Simulation summary

| Formula | Symmetry | Theory | V/N [Å3/atom] |
|---|---|---|---|
| monoclinic Ir₂PdRuGe₄ | Pm | PBE | 16.0 |